SnHgS2 (R-3m) by DFT (LDA) -> bulk modulus K 77 GPa
Ni₃AgCu₂Bi₂ (Pmm2), uniaxial strain ∥ [010]: -2.4% by DFT-PBE -> maximum distance from Cu to its first-shell neighbors 2.951 Å, mean lateral strain ε_lat 1.102 %